Computed values

the gas-phase reaction BH2N(C(CH3)(NCH3))(CH3) → BH2N(C(CH3)(N))(CH3) + CH3 was studied in a collision-limit estimate on ωB97M(2)//PBE0-D3(BJ) with Lindemann falloff (remark: not checked against measurements), where its log10 of an upper bound on the rate constant in s⁻¹ (300 °C, in 100 Pa of N2) equals -11.1.